Simulation summary

| crystal | case | theory | remark | ΔEB(Zn 2p) with respect to the pristine-film Zn average [eV] |
|---|---|---|---|---|
| amorphous InGaZnO4 | Zn atom (neighbours O at 1.86, 1.92 and 2.14 Å; H at 1.70 Å; nearest metal In at 2.97 Å; 1.7 Å from the defect) at an O vacancy holding one H (charge +1; as H on metal; the missing O was bonded to 1 In and 3 Zn; nearest metals Zn at 1.8 Å, Zn at 2.0 Å, In at 2.2 Å, Zn at 2.6 Å and Ga at 3.3 Å) | LAK ΔSCF on r²SCAN geometries | not checked against measurements; a learned potential made the glass; without the cell's charged background, about 0.2 eV higher per unit of positive charge | 0.28 |